| Formula | Space group | Case | Functional | Remark | Result |
|---|---|---|---|---|---|
| ordered Ge0.5Sn0.5VC | I-4m2 | - | DFT (r2SCAN) | - | mass density 5.381 g cm⁻³; average nearest-neighbour interatomic distance 2.102 Å; a-axis length 3.348 Å; length of lattice vector c 17.46 Å; mean bond length between the V site and its 2 nearest neighbours 1.968 Å |
| Ca4ZnSe5 | R-3m | - | MACE-MPA-0 (machine-learned potential) | - | formation energy per atom -1.68 eV atom⁻¹ |
| CsMoTeO6 | P312 | - | AM05+SOC | - | density of states within about 0.2 eV of the Fermi energy 0.201 states/eV per atom |
| AgCu2AsSe4 | I-42m | - | DFT (r2SCAN) | - | compression modulus 63 GPa |
| CuPt-ordered GaP0.5As0.5 | - | under an applied pressure of 0.5 GPa | CHGNet 0.3.0 (machine-learned potential) | without LO-TO splitting | maximum zone-center phonon frequency (no LO-TO splitting) 244 cm-1 |
| Mg4CdSnS6 | P2/m | - | MACE-MPA-0 (machine-learned potential) | - | formation energy per atom -1.06 eV atom⁻¹ |
| W6CoPtNi4 | Amm2 | ε_biax = -4.5% in the (100) plane | r2SCAN+SOC | - | calculated E_g 0.00 eV |
| Ti3GaC | Pm-3m | -1.5% biaxial strain in the (001) plane | DFT (r2SCAN) | - | calculated E_g 0.00 eV |
| RbMnBiCl6 | P312 | - | PET-OMat-S (machine-learned potential) | - | V/N 33.7 Å³/atom |
| Sr2Ni4Si3 | I-4m2 | on the lattice of Sr2Pt4Si3 | DFT (r2SCAN) | - | net magnetization 0.12 μB per atom |
| Fr4CdP2 | R-3m | - | DFT (r2SCAN) | - | elastic constant C13 6.93 GPa; elastic constant C33 29.02 GPa; elastic constant C44 4.05 GPa; Poisson's ratio (Voigt–Reuss–Hill average) 0.317; longitudinal sound speed in the polycrystalline material 1.976 km s⁻¹; shear sound speed (polycrystalline) 1.023 km s⁻¹ |
| ordered SnTe0.5Se0.5 | P-6m2 | - | hybrid DFT (HSE06) | doubtful: it includes the strain energy of another functional's geometry | formation energy per atom -0.26 eV atom⁻¹ |
| BaMoV2O8 | P-3m1 | - | DFT (PBEsol) | - | maximum local spin moment 0.000 μ_B |
| C4H5NO4Te | P-1 | - | r2SCAN+D3(BJ) | doubtful | conduction-band effective mass 2.00 m0 |
| LaAgO | P4/nmm | - | WC | - | formation energy per atom -2.01 eV atom⁻¹ |
| MgMnSe2 | P-4m2 | ε_biax = +1% in the (001) plane | hybrid DFT (HSE06) | - | hole eff. mass (directional harmonic avg.) 0.414 m0; maximum local spin moment 4.495 μ_B |
| YO2 | I41/amd | - | TPSS | doubtful: it includes the strain energy of another functional's geometry | structural energy difference relative to the C2/m form 524.7 meV per atom |
| Ba3SnO4 | Amm2 | - | WC | - | conduction-band effective mass 1.12 m0 |
| MoRh2Pt | Pmm2 | ε = +2.25% along [010], all other strain components zero | vdW-DF-C09 | - | density of states within about 0.2 eV of the Fermi energy 1.102 states/eV per atom; average v_F 3.496 10⁵ m/s; E_strained − E_unstrained 11.37 meV per atom; uniaxial stress (tension positive) 10.73 GPa |
| Ba2BiI | P4/mmm | - | DFT (r2SCAN) | without LO-TO splitting | maximum zone-center phonon frequency (no LO-TO splitting) 108 cm-1 |
| ScAl3N4 | P-43m | - | DFT (PBEsol) | - | V/N 11.4 Å³/atom |
| HfZr2PtSe8 | P2/m | - | DFT-LDA | doubtful: the gap is so narrow that the bands may be inverted | hole eff. mass (directional harmonic avg.) 0.244 m0 |
| SrGe5Te6 | C2/m | keeping the SrSn5Te6 lattice | DFT (r2SCAN) | - | conduction-band effective mass 0.20 m0 |
| TiWGe | P4/nmm | - | PBEsol+DMFT | - | maximum long-time d-shell magnetic moment in the paramagnetic phase 0.135 μ_B; maximum instantaneous local moment of a d shell 1.641 μ_B; quasi-particle mass in units of the bare band mass 1.122 |